When tetragonal Ni2ThSi2 (No. 129) is calculated with DFT-r2SCAN, the modulus of elasticity in shear is 89 GPa and the Young's modulus is 226 GPa. We ran r2SCAN+U on rhombohedral MoScO3 (No. 148) and found that its modulus of elasticity in shear is 72 GPa and its Young's modulus is 193 GPa. When rhombohedral PtCaF6 (No. 148) is calculated with DFT-r2SCAN, the modulus of elasticity in shear is 14 GPa and the Young's modulus is 34 GPa. We ran DFT-r2SCAN on tetragonal RbIO4 (No. 88) and found that its modulus of elasticity in shear is 11 GPa and its Young's modulus is 28 GPa. We ran DFT-r2SCAN on orthorhombic GaCo5Tc6 (No. 51) and found that its modulus of elasticity in shear is 102 GPa and its Young's modulus is 267 GPa. We ran DFT-r2SCAN on rhombohedral Ni6Ca2SiC (No. 166) and found that its modulus of elasticity in shear is 55 GPa and its Young's modulus is 146 GPa. We ran DFT-r2SCAN on rhombohedral Ni4Ti3 (No. 148) and found that its modulus of elasticity in shear is 40 GPa and its Young's modulus is 112 GPa. When tetragonal Pd5ScTe (No. 123) is calculated with DFT-r2SCAN, the modulus of elasticity in shear is 44 GPa and the Young's modulus is 118 GPa.